Simulation summary

ωB97X-D3(BJ) run on the gas-phase ligand exchange Ir(acac)(cod) + TiCl4 → Ir(cod)Cl + Ti(acac)Cl3, acac: acetylacetonate, cod: 1,5-cyclooctadiene finished: newly formed Ir–Cl bond distance in product 1 = 2.29 Å, Mayer bond order of the new Ir-Cl bond in the first product = 0.84, q_Hirshfeld(Ir) in product 1 = 0.24 e, r(Ti–O) for the bond formed in the second product = 1.90 Å, Mayer bond index for the Ti-O bond formed in the second product = 1.19, q(Ti) (Hirshfeld, second product) = 0.46 e